First-principles data

Fe2O6TiV (P1, #1) / r²SCAN+U / formation energy from the elements -2.3 eV/atom
F4MoNa (P-1, #2) / r²SCAN / magnetic moment per atom 0.0 μB/atom
F2Mg5O4 (P-3m1, #164) / r²SCAN+rVV10 / crystallographic density Dx 3.46 g/cm3 / E_hull (compound itself excluded from the hull) 39 meV per atom / atomisation energy per atom 5.24 eV/atom
La2CuRhO6 (R-3), double counting: following, kelvin: 600 / PBEsol+DMFT at 600 K, paramagnetic / charge gap of the paramagnetic DMFT solution 0.0 eV / DMFT long-time local moment along one axis in the paramagnetic state, maximum over sites 0.8 Bohr magnetons / highest DMFT-calculated instantaneous local moment along the quantization axis 1.43 Bohr magnetons
Bi2O3 (Fd-3m, #227) / r²SCAN+rVV10 / crystallographic density Dx 8.85 g/cm3 / E_hull (compound itself excluded from the hull) 48 meV per atom / atomisation energy per atom 4.03 eV/atom [experiment: Bi2O3 (P21/c): cohesive energy 1735.6 kJ/mol (298 K, standard enthalpy of atomisation); Bi2O3 (monoclinic, P21/c): density 9.2 g/cm³]
BO8RbSi3 (P1, #1) / the learned potential PET-MAD, at its own relaxed structure and not DFT's / V0 (MLIP-relaxed structure) 14.10 Å³ per atom / E_f (MLIP energies, MLIP-relaxed geometries) -2.867 eV/atom / MLIP energy above competing phases (MLIP-relaxed structures) 24 meV per atom
Cr3O8W (P2, #3) / r²SCAN+U / crystallographic density Dx 6.44 g/cm3
GdI2O4Re (I-4m2, #119) / r²SCAN / site magnetic moment (max.) 6.92 Bohr magnetons / saturation magnetic polarisation Js 0.00 T / energy advantage of parallel spin alignment over the best alternative arrangement -1 meV per magnetic atom
AcCdInO4 (C2/c, #15) / r²SCAN / crystallographic density Dx 7.74 g/cm3 / E_hull (compound itself excluded from the hull) 51 meV per atom / atomisation energy per atom 4.92 eV/atom
F6SiSr (I4/m, #87) / the Bethe-Salpeter equation (on r²SCAN's bands) / lowest singlet exciton binding energy from the Bethe–Salpeter equation 2.028 eV / splitting between the lowest singlet and the lowest bright exciton 796 meV / total oscillator strength f_tot of the first bright exciton 4.84 per nm³ / polarization-maximized oscillator strength of the lowest bright excitonic transition 7.3 per nm³ / singlet–triplet exchange splitting of the lowest exciton 167.6 meV
NPbZr2 (P6_3/mmc, #194) / r²SCAN / magnetic moment per atom 0.0 μB/atom
CuO4V (C2/c, #15) / r²SCAN / mean atomic volume 15 Å³ per atom
Cl2K (I4/mmm, #139) / r²SCAN+rVV10 / formation energy from the elements -1.6 eV/atom
Cr2F6Li (P4_2/mnm, #136) / r²SCAN / magnetic moment per atom 0.8 μB/atom
CsHfTe3 (P6_3/mmc, #194) / r²SCAN / crystallographic density Dx 6.08 g/cm3 / atomisation energy per atom 3.78 eV/atom / DOS at the Fermi level 0.884 per eV per atom
Be3CuNa2P3 (R3m, #160) / r²SCAN+rVV10 / shear modulus μ 41.7 GPa / Young modulus 103 GPa
Ti2SBr2 (C2/m) / r²SCAN / formation energy from the elements -1.4 eV/atom
Br6Cl2Fe3 (P1, #1) / r²SCAN / mean atomic volume 28 Å³ per atom
As4GeTe7 (P-1, #2) / rev-vdW-DF2 / magnetic moment per atom 0.0 μB/atom
LiNbN2 (P3) / r²SCAN / magnetic moment per atom 0.0 μB/atom
La2O2Se (P-3m1) / HSE06 / computed electronic band gap 3.4 eV
F3O3PTh (Pc, #7) / r²SCAN / crystallographic density Dx 4.97 g/cm3 / E_hull (compound itself excluded from the hull) 59 meV per atom / atomisation energy per atom 5.99 eV/atom
Ca2MnN3 (C2/c) / PBE / computed electronic band gap 0.7 eV
Cr2N3Nb (Immm, #71) / r²SCAN / crystallographic density Dx 6.90 g/cm3 / E_hull (compound itself excluded from the hull) 113 meV per atom / atomisation energy per atom 5.54 eV/atom / DOS at the Fermi level 0.29 per eV per atom